Computed values

rev-vdW-DF2 predicts that ordered Hf₀.₇₅Zr₀.₂₅S₂ [P3̄m1, no. 164] (on the lattice of Hf3TiS8) has a hole effective mass m_h* harmonically averaged over directions of 0.651 mₑ. PBE+D3(BJ) gives ordered WS₀.₇₅Se₁.₂₅ [P3m1, no. 156] (-1% biaxial strain in the (0001) plane) a hole effective mass m_h* harmonically averaged over directions of 1.045 mₑ, an E(ε) − E(0) of 3.231 meV per atom and an average in-plane stress (tensile positive) of -2.686 GPa. LDA predicts that strontium hafnium lead oxide (Sr₂HfPbO₆) [Fm3̄m, no. 225] has a hole effective mass m_h* harmonically averaged over directions of 1.252 mₑ. r²SCAN gives ordered Ba₀.₅Sr₀.₅ZrO₃ [I4̄2m, no. 121] (remark: doubtful) a hole effective mass m_h* harmonically averaged over directions of 2.514 mₑ. GGA-PBE predicts that thallium vanadium selenide (Tl₃VSe₄) [I4̄3m, no. 217] (remark: doubtful) has a hole effective mass m_h* harmonically averaged over directions of 1.090 mₑ. LDA predicts that sodium manganese arsenide (NaMnAs) [P4/nmm, no. 129] (remark: doubtful: the gap is so narrow that the bands may be inverted) has a hole effective mass m_h* harmonically averaged over directions of 0.366 mₑ. PBE+D3(BJ) predicts that ordered Sb₂S₁.₅Se₁.₅ [Pmc2₁, no. 26] has a hole effective mass m_h* harmonically averaged over directions of 0.606 mₑ. LDA predicts that ordered Ge₀.₂₅Si₀.₇₅O₂ [Pmmm, no. 47] has a hole effective mass m_h* harmonically averaged over directions of 1.242 mₑ. GGA-PBEsol predicts that ordered In₀.₂Ga₀.₄Al₀.₄As [Cm, no. 8] (+2% uniaxial strain along [010]) has a hole effective mass m_h* harmonically averaged over directions of 0.092 mₑ, an E(ε) − E(0) of 3.118 meV per atom and a σ_uniaxial (tensile > 0) of 1.862 GPa. AM05 predicts that wurtzite AlSb (+1% biaxial strain in the (11-20) plane, other dimensions held) has a hole effective mass m_h* harmonically averaged over directions of 0.202 mₑ, an E(ε) − E(0) of 2.362 meV per atom and an average in-plane stress (tensile positive) of 1.232 GPa. As measured, unstrained AlSb (F-43m) has a hole mass of 0.4 m_e (mean value). GGA-PBE predicts that Pb₄MgS₄Se [Cm, no. 8] has a hole effective mass m_h* harmonically averaged over directions of 0.228 mₑ. r²SCAN predicts that GeSn₂N₄ [Pm, no. 6] (remark: doubtful) has a hole effective mass m_h* harmonically averaged over directions of 2.034 mₑ. LDA predicts that MoSeTe [P63mc] (at 2 GPa) has a hole effective mass m_h* harmonically averaged over directions of 1.056 mₑ. r²SCAN+rVV10 predicts that hafnium zirconium tin oxide (HfZrSnO₆) [P3m1, no. 156] (at 5 GPa) has a hole effective mass m_h* harmonically averaged over directions of 0.969 mₑ. TPSS predicts that Ga3PAs2 [Imm2] has a hole effective mass m_h* harmonically averaged over directions of 0.132 mₑ. GLLB-SC gives hafnium zirconium oxide (HfZr₂O₆) [P3̄m1, no. 164] (at 4 GPa) a hole effective mass m_h* harmonically averaged over directions of 0.831 mₑ. RPBE predicts that cesium platinum iodide (Cs₂PtI₆) [Fm3̄m, no. 225] (remark: doubtful) has a hole effective mass m_h* harmonically averaged over directions of 0.956 mₑ. vdW-DF-C09 gives BrF3 [Cmc21] (-0.5% biaxial strain in the (001) plane) (remark: doubtful: it relaxed to a cell whose proportions differ from the given one's by over 8%) a hole effective mass m_h* harmonically averaged over directions of 1.607 mₑ, an E(ε) − E(0) of 0.067 meV per atom and an average in-plane stress (tensile positive) of -0.143 GPa. GLLB-SC gives indium gallium nitride (InGa₅N₆) [R3, no. 146] (+1.6% biaxial strain in the (11-20) plane) a hole effective mass m_h* harmonically averaged over directions of 0.392 mₑ. MS2 gives ordered Ga₀.₄Al₀.₆Sb₀.₈As₀.₂ [Imm2, no. 44] a hole effective mass m_h* harmonically averaged over directions of 0.169 mₑ. GGA-PBE gives ordered SrHf₀.₅Ti₀.₅O₃ [Pmm2, no. 25] (+2% uniaxial strain along [010], other dimensions held) a hole effective mass m_h* harmonically averaged over directions of 1.676 mₑ. LDA predicts that PtBrCl [Cc, no. 9] has a hole effective mass m_h* harmonically averaged over directions of 0.975 mₑ, an isotropic shear modulus μ (Hill approximation) of 11.97 GPa, an E_Hill of 31.61 GPa, a frequency of the highest optical mode at Γ in the computed cell of 316.6 cm⁻¹ and a polycrystalline Poisson's ratio ν (Hill average) of 0.321. WC gives cesium indium oxide (CsInO₂) [P6₃/mmc, no. 194] a hole effective mass m_h* harmonically averaged over directions of 0.840 mₑ. GGA-PBE predicts that SrZnS2 [R-3m] has a hole effective mass m_h* harmonically averaged over directions of 0.457 mₑ.